DFT results

Ti4C2AsSe (space group P-6m2), neutral C vacancy, 32-atom cell | r2SCAN meta-GGA | average nearest-neighbor outward relaxation at the defect site: 0.086 Å | maximum host-atom displacement Δr_max: 0.090 Å
AlCo2Mn (space group P4/mmm, #123), neutral point defect V_{Co}, 32-atom cell, from the pure elements | MACE-MPA-0 (machine-learned potential) | E_f: 1.41 eV
CdZnHg6Te8 (space group P1, #1) | DFT-LDA | volume: 31.8 A^3/atom
NaBGeO4 (space group I-4) | DFT (PBEsol) | bulk modulus B: 91 GPa